Computed values

MACE-MPA-0 (machine-learned potential) gives Fe$_3$GaTl$_2$ (P4/mmm, No. 123) a formation enthalpy of 0.4 eV per atom.
HSE06 predicts that ZrMo$_2$SiC$_4$ (P3m1, No. 156) (+1% biaxial strain parallel to (11-20)) has a density of states within about 0.2 eV of the Fermi energy of 0.234 states/eV per atom.
HSE06+D3 gives AlSeCl (Pmmn, No. 59) (external pressure of 2 GPa) (remark: doubtful: two programs disagree under rev-vdW-DF2) a theoretical bandgap energy of 2.0 eV.
r²SCAN gives SrAuAl$_2$Ge (I4mm, No. 107) a lattice parameter along the a axis of 4.298 Å, a unit cell dimension c of 11.29 Å, a density ρ of 6.544 g/cm³, a mean NN distance of 2.708 Å, a shortest Al–X distance (X in the first shell) of 2.543 Å and a longest center-to-vertex distance in the Al coordination polyhedron of 3.039 Å.
LDA gives UCuSb (P6$_3$/mmc, No. 194) a theoretical bandgap energy of 0.0 eV.
PBEsol predicts that Nd$_2$FeCoO$_6$ (P4/mmm, No. 123) (external pressure of 10 GPa) has a highest spin magnetic moment among all atomic sites of 2.907 Bohr magnetons.
r²SCAN predicts that BaCaTi$_2$O$_6$ (Amm2, No. 38) ((010) in-plane biaxial strain of +3%, no out-of-plane cell relaxation) has a directionally averaged hole effective mass (harmonic mean) of 1.380 mₑ, a total energy per atom referenced to zero strain of 20.29 meV per atom and an average of the two in-plane principal stresses (tension taken as positive) of 8.476 GPa.
HSE06 gives PbSn$_4$HgSe$_6$ (P2/m, No. 10) (+1% biaxial strain parallel to (010)) a theoretical bandgap energy of 0.0 eV.
HSE06 predicts that hcp Al (P6$_3$/mmc, No. 194) has a longitudinal acoustic velocity (polycrystalline average) of 6.306 km s⁻¹, a speed of sound (shear waves, polycrystal) of 2.842 km s⁻¹ and a Debye temperature from elastic wave velocities of 375.5 K. In experiments on Al (fcc, Fm-3m), the Debye temperature is 390 K (calorimetric, approximate). In experiments on Al (phase not stated), the longitudinal speed of sound is 6.42 km/s (rolled, isotropic) and the transverse speed of sound is 3040 m/s (polycrystal, 293 K, isotropic, unbounded solid).
PET-OMAD-S (machine-learned potential) gives Ta2VSiC4 (P3m1) a minimum optical phonon frequency ω$_{min}$ at the Γ point (imaginary modes negative) of 67.85 cm^-1.
r²SCAN predicts that Sn$_5$Pb$_2$Si$_3$ (Imm2, No. 44) (+0.5% biaxial strain parallel to (001)) has a lattice parameter along the a axis of 4.382 Å, a lattice constant b of 4.470 Å, a unit cell dimension c of 32.03 Å, a density ρ of 5.781 g/cm³, a mean NN distance of 2.693 Å and a shortest Sn–X distance (X in the first shell) of 2.636 Å.
r²SCAN predicts that CuGe2SeTe2 (Imm2) has a density ρ of 5.839 g/cm³, a mean NN distance of 2.519 Å, a lattice parameter along the a axis of 4.056 Å, a lattice constant b of 16.07 Å, a unit cell dimension c of 4.739 Å and a mean distance between the copper site and the 6 closest atoms of 2.905 Å.